First-principles data

| crystal | space group | system | functional | density of electronic states g(E) within roughly 0.4 eV on either side of the Fermi level [states/eV per atom] |
|---|---|---|---|---|
| ordered Hf2.5Ti0.5Rh4In | P2/m | - | HISS | 0.450 |
| ordered MgIn4.5Ga0.5 | P4/mmm | neutral In monovacancy (V_In) (site 3 of 4), 24 atoms per supercell | optB88-vdW | 0.445 |
| Co2NiCuAl4 | Pmm2 | Pt-for-Co substitution (Pt_Co) (site 2 of 2), site fraction 1/8 | r2SCAN | 0.380 |
| Sc5ZrN6 | C2/m | - | PBEsol | 0.126 |
| L10 TaIr | - | neutral Ta monovacancy (V_Ta), 32 atoms per supercell | HSE06 | 0.564 |
| kotulskite (palladium monotelluride) | - | neutral Pd self-interstitial (Pd_i), 32 atoms per supercell | SCAN | 0.506 |
| CdSn3Se4 | P4/mmm | Ge-for-Sn substitution (Ge_Sn) (site 2 of 2), site fraction 1/12 | PBEsol | 0.141 |
| Y5Hf3N8 | R-3m | neutral Hf interstitial, 32-atom cell | PBEsol | 0.236 |
| Ca6IrAg5 | C2/m | - | r2SCAN+SOC | 0.548 |
| Sc5O2 | P-1 | vanadium-for-Sc substitution (site 3 of 3), site fraction 1/20 | BLYP | 1.029 |
| NiZrGeAs | P4/nmm | - | r2SCAN+rVV10 | 0.627 |
| Sc6ZrS8 | Fm-3m | neutral Zr-on-S antisite (5-fold site), 30-atom cell | r2SCAN+SOC | 0.503 |